Calculated properties

[r2SCAN-D4/SMD//B3LYP-D4 with no outer waters] aqueous conversion of [Co(H2PO4)2(H2O)4]⁺ (octahedral, singlet, ligand bound by 2 phosphoryl O, protonated at phosphoryl O ×4) to [Co(H2PO4)(H3PO4)(OH)(H2O)2]⁺ (trigonal bipyramidal, quintet, ligand bound by 2 phosphoryl O, protonated at phosphoryl O ×5), balanced by liquid water; ligand, in any protonation state: phosphate (remark: not checked against measurements): ΔG° at 25 °C = 39.7 kJ mol⁻¹
[PBE0-D3(BJ)/SMD//B3LYP-D4 with no outer waters] aqueous conversion of [Pb(C2HO4)(H2O)2]⁺ (distorted seesaw, singlet, ligand bound by 2 carboxyl O, protonated at carboxyl O) to [Pb(C2HO4)(H2O)3]⁺ (square pyramidal, singlet, ligand bound by 2 carboxyl O, protonated at carboxyl O), balanced by liquid water; ligand, in any protonation state: oxalate (remark: not checked against measurements): ΔG° at 25 °C = 14.0 kJ mol⁻¹
[PBE0-D3(BJ)/SMD//B3LYP-D4 with no outer waters] aqueous conversion of [Hg(NH2OH)(OH)(H2O)2]⁺ (distorted seesaw, singlet, ligand bound by 1 amine N, protonated at O on N) to [Hg(NH2OH)(OH)(H2O)]⁺ (T-shaped, singlet, ligand bound by 1 amine N, protonated at O on N), balanced by liquid water; ligand, in any protonation state: hydroxylamine (remark: not checked against measurements): ΔG° at 25 °C = -4.4 kJ mol⁻¹
[r2SCAN-D4/SMD//B3LYP-D4 with no outer waters] aqueous conversion of [La(C4H5O6)(H2O)7]²⁺ (square antiprismatic, singlet, ligand bound by 1 carboxyl O, protonated at alcohol O ×2 and carboxyl O) to [La(C4H5O6)(H2O)6]²⁺ (dodecahedral, singlet, ligand bound by 1 alcohol OH and 1 carboxyl O, protonated at alcohol O, carboxyl O and coordinated alcohol O), balanced by liquid water; ligand, in any protonation state: L-tartrate (remark: not checked against measurements): ΔG° at 25 °C = -5.3 kJ mol⁻¹
[ωB97M-V/SMD//B3LYP-D4 with 12 explicit outer waters and a learned potential's vibrations] the aqueous conversion of [Zr(C3H4O3)(H2O)6]²⁺ (square antiprismatic, singlet, ligand bound by 1 alcohol O and 1 carboxyl O) to [Zr(C3H5O3)(OH)(H2O)5]²⁺ (dodecahedral, singlet, ligand bound by 1 alcohol OH and 1 carboxyl O, protonated at coordinated alcohol O), balanced by liquid water; ligand, in any protonation state: L-lactate (remark: not checked against measurements; unsure by about 10 kJ/mol): ΔG° at 25 °C = 3.0 kJ mol⁻¹
[LC-ωPBE-D3(BJ)/SMD//B3LYP-D4 with no outer waters] the aqueous conversion of [Mg(C3H2O4)(OH)(H2O)3]⁻ (octahedral, singlet, ligand bound by 2 carboxyl O) to [Mg(C3H2O4)(OH)(H2O)4]⁻ (octahedral, singlet, ligand bound by 1 carboxyl O), balanced by liquid water; ligand, in any protonation state: malonate (remark: not checked against measurements): ΔG° at 25 °C = 20.1 kJ mol⁻¹
[r2SCAN-D4/SMD//B3LYP-D4 with no outer waters] the aqueous conversion of [Hf(HPO4)(H2PO4)(OH)3(H2O)]²⁻ (distorted octahedral, singlet, ligand bound by 2 phosphoryl O, protonated at phosphoryl O ×3) to [Hf(HPO4)2(OH)2]²⁻ (octahedral, singlet, ligand bound by 4 phosphoryl O, protonated at phosphoryl O ×2), balanced by liquid water; ligand, in any protonation state: phosphate (remark: not checked against measurements): ΔG° at 25 °C = 8.0 kJ mol⁻¹
[LC-ωPBE-D3(BJ)/SMD//B3LYP-D4 with no outer waters] aqueous conversion of [Ba(C3H2O4)(H2O)8] (tricapped trigonal prismatic, singlet, ligand bound by 1 carboxyl O) to [Ba(C3H2O4)(H2O)7] (dodecahedral, singlet, ligand bound by 1 carboxyl O), balanced by liquid water; ligand, in any protonation state: malonate (remark: not checked against measurements): ΔG° at 25 °C = -20.4 kJ mol⁻¹